Simulation summary

When wurtzite gallium phosphide (biaxial ε∥ = +1.5%, (0001) plane) is calculated with DFT-PBE, the frequency of the lowest Γ-point optical mode (negative values denote imaginary frequencies) is 77.44 cm⁻¹. When NiV2 in Fm-3m, cubic is calculated with DFT-PBE, the frequency of the lowest Γ-point optical mode (negative values denote imaginary frequencies) is 213.4 cm⁻¹. We ran DFT-PBEsol on C15 HfV2 in Fd-3m and found that its frequency of the lowest Γ-point optical mode (negative values denote imaginary frequencies) is -37.09 cm⁻¹. We ran DFT (LDA) on zinc-blende mercury selenide in F-43m, cubic (+2.4% biaxial (001) strain at constant perpendicular cell length) and found that its frequency of the lowest Γ-point optical mode (negative values denote imaginary frequencies) is 120.3 cm⁻¹. When Cs2HgTe2 in Pbam is calculated with DFT-PBEsol, the frequency of the lowest Γ-point optical mode (negative values denote imaginary frequencies) is 14.84 cm⁻¹, the mean clamped-ion dielectric constant is 4.798 and the static refractive index n(0) averaged over directions is 2.191. We ran DFT-r2SCAN on hexagonal close-packed iridium (biaxial ε∥ = +2%, (0001) plane) and found that its frequency of the lowest Γ-point optical mode (negative values denote imaginary frequencies) is 123.4 cm⁻¹. When Li2AuIn in F-43m (at 5 GPa) is calculated with DFT-r2SCAN (remark: doubtful), the frequency of the lowest Γ-point optical mode (negative values denote imaginary frequencies) is 136.0 cm⁻¹. When unstrained TiO2 (rutile, P42/mnm) is measured, the electronic permittivity is 7.37 (weighted mean over directions) and the refractive index is 2.7 (visible). When rutile (titanium dioxide) (ε = +2% along [001], all other strain components zero) is calculated with DFT-PBE, the frequency of the lowest Γ-point optical mode (negative values denote imaginary frequencies) is -159.8 cm⁻¹, the mean clamped-ion dielectric constant is 8.089 and the static refractive index n(0) averaged over directions is 2.844. When Cu3Au-type HfRh3 (P = 10 GPa) is calculated with PET-OMat-S (machine-learned potential), the frequency of the lowest Γ-point optical mode (negative values denote imaginary frequencies) is 140.8 cm⁻¹. We ran DFT-PBEsol on hexagonal sodium antimonide in P63/mmc, hexagonal and found that its frequency of the lowest Γ-point optical mode (negative values denote imaginary frequencies) is 46.07 cm⁻¹. When SrCu2Al2O6 in I4/mcm, tetragonal is calculated with MACE-MPA-0 (machine-learned potential), the frequency of the lowest Γ-point optical mode (negative values denote imaginary frequencies) is -41.99 cm⁻¹. We ran EAM (force field) on CoAgCu6 in P4/mmm, tetragonal and found that its frequency of the lowest Γ-point optical mode (negative values denote imaginary frequencies) is 84.06 cm⁻¹. We ran PET-OMat-S (machine-learned potential) on TiNbRu4NiAl3 in Amm2, orthorhombic and found that its frequency of the lowest Γ-point optical mode (negative values denote imaginary frequencies) is 89.20 cm⁻¹. When 2H-ScCuO2 in P63/mmc, hexagonal (biaxial ε∥ = -1.6%, (0001) plane) is calculated with DFT-PBE, the frequency of the lowest Γ-point optical mode (negative values denote imaginary frequencies) is 54.65 cm⁻¹ and the mean clamped-ion dielectric constant is 5.934. When P in Cmce is calculated with optB86b-vdW, the frequency of the lowest Γ-point optical mode (negative values denote imaginary frequencies) is 104.5 cm⁻¹. When Si2GeN4 in P21/m, monoclinic ([010] axis strained uniaxially by -2%) is calculated with GFN1-xTB (tight binding), the frequency of the lowest Γ-point optical mode (negative values denote imaginary frequencies) is 112.6 cm⁻¹.